According to Boltzmann equation in r2SCAN, with N's mass set to 56, Hf2InN (P63/mmc) (temperature: 300, mass of: N, mass: 56.0) (remark: without scattering by electrons; metallic, and in good metals electrons carry most of the heat; the lattice part leaves out scattering by electrons, so may be too high) has a directionally averaged κL at room temperature from the r2SCAN phonon BTE with one element's mass altered of 13.77 W/(m K), a largest principal value of the r2SCAN BTE lattice thermal conductivity tensor at room temperature with the mass of one element artificially altered of 16.30 W/(m K), a minimum over directions of the lattice thermal conductivity κl at room temperature from r2SCAN Boltzmann transport with mass substitution on one element of 8.71 W/(m K), a lattice thermal conductivity anisotropy κ_max/κ_min at room temperature with one element's mass changed (BTE, r2SCAN) of 1.87, an isotopically pure average lattice thermal conductivity at room temperature (r2SCAN, BTE, one element's mass changed) of 13.96 W/(m K) and an a-axis lattice thermal conductivity κ_lat at room temperature with mass substitution on one element (r2SCAN, phonon BTE) of 16.30 W/(m K).
According to r2SCAN, from the optical spectrum, the zirconium molybdenum nitride ZrMoN (P4/nmm, #129) has a free-carrier plasma energy of 5.03 eV.
According to r2SCAN+rVV10, the bismuth scandium sulfide Bi3ScS6 (P21/m, #11) has a formation enthalpy of -0.85 eV per atom.
According to phonons alone in r2SCAN, at 300 K, Mg2Cu3Si (P63/mmc) has a r2SCAN electron mean free path at room temperature, including any spin-orbit correction of 21.8 nm and a ρph(300 K) from r2SCAN with any SOC correction of 7.09 μΩ·cm.